Simulation summary

When Zn substituting for Pt (site 1 of 3) in Pt3Al in P4/mbm (4.17% Zn) is calculated with revPBE, the electronic density of states near the Fermi level (within about 0.4 eV) is 0.458 states/eV per atom.
When neutral Al on the Ti site (AlTi) in orthorhombic TiTaAl6 in #65 (32-site supercell) is calculated with r2SCAN meta-GGA, the electronic density of states near the Fermi level (within about 0.4 eV) is 0.300 states/eV per atom.